DFT results

DD-r²SCAN run on β-Si3N4 (P63/m), Mn on Si's site, net spin 4 μB at charge -1 and 5 μB at charge -2 (remark: from an extrapolated curve; such barriers missed their lab check, and real ones can be far lower) finished: classical barrier to hole trapping by the defect in charge state -2, from configuration-coordinate curves = 2.10 eV
r²SCAN run on amorphous In-Ga-Zn oxide (In:Ga:Zn = 4:2:3), O atom (bonded to 2 In and 1 Ga; 3.33 Å from the defect) at an O vacancy (charge 0; the missing O was bonded to 2 In and 2 Ga; nearest metals Ga at 1.5 Å, Ga at 1.9 Å, In at 2.4 Å, In at 2.5 Å and Zn at 3.5 Å) (remark: such values missed their lab check; a learned potential made the glass; it may ionize in a larger cell) finished: ¹⁷O quadrupole coupling constant (C_Q) = 5.24 MHz, asymmetry ηQ of the quadrupole coupling tensor = 0.28
RPBE//r²SCAN+rVV10 run on otherwise clean (112̄0)-oriented GaN surface, reaction H2(g) + C2H5* → H* + C2H6(g) (exchange with a surface group; the molecule's H atom bonds to the surface group's C atom, and the rest of the molecule stays on the surface) at a surface Ga atom, a neighbouring N bears H, 1.14 nm² cell (remark: not checked against measurements) finished: activation energy from the adsorbed state = 1.58 eV, energy of the transition state above the separated reactants = 1.63 eV, reverse activation barrier measured from the adsorbed final state = 1.88 eV, effective energy barrier including the desorption step (largest climb from any state to any later state) = 1.63 eV
CCSD(T)//PBE0-D3(BJ) run on gas-phase reaction CH3NHCH2CH2N(CH3)CH3 → CH3N(CH3)CHCH2 + CH3NH2 (remark: the same calculation in ωB97M-V missed its lab check on main-group barriers) finished: activation enthalpy at 298 K (one step) = 265.9 kJ/mol
r²SCAN+rVV10 run on otherwise clean Ge(001)-2×1, reaction BCl2* → BCl* + Cl* (decomposition of an adsorbed fragment; the group's Cl moves to a surface Ge atom that is two bonds from its site, and its B atom bonds to a surface Ge atom that is two bonds from its site) at the two atoms of one dimer (Ge-BCl2 and Ge-Cl), 2.56 nm² cell (remark: this method missed its lab check on barriers) finished: activation energy Ea = 1.23 eV, energy barrier of the reverse step = 0.59 eV
r²SCAN-D4//ωB97X-D3(BJ) run on product complex of the gas-phase protolysis Ir(Me-amd)(CO)2 + N2H4 → Ir(NH2NH)(CO)2 + HMe-amd, singlet; HMe-amd: N,N'-dimethylacetamidine, Me-amd: N,N'-dimethylacetamidinate (remark: not checked against measurements) finished: H − H(separated reactants) at 298 K = -32.5 kJ/mol
GGA-PBEsol run on hydroxylated (101) face of α-cristobalite SiO₂ with 4.9 OH nm⁻² present as single silanols, band of the antisymmetric Si-O stretch of O bonded to two Si (one mode per cell) at the reacting site after the step O-H* + SiH2I2 → O-SiH2I* + HI, 1.6 nm² cell (remark: the product may have lower forms) finished: average length of the stretching bonds = 1.621 angstrom
DD-RSH-CAM run on hexagonal lanthanum sesquioxide, Si interstitial (remark: r2SCAN misplaces the host's 4f levels; a lower state may be missing; the host's gap may be too wide; this method missed its lab check) finished: (+2/+4) level relative to the valence band maximum = 4.34 eV, (+2/+4) level's depth below the conduction band minimum = 1.94 eV, (0/+2) level relative to the valence band maximum = 4.95 eV, (0/+2) level's depth below the conduction band minimum = 1.33 eV